According to r2SCAN+rVV10, PtGeTe3 in #160 has a net spin moment of 0.00 Bohr magnetons per atom.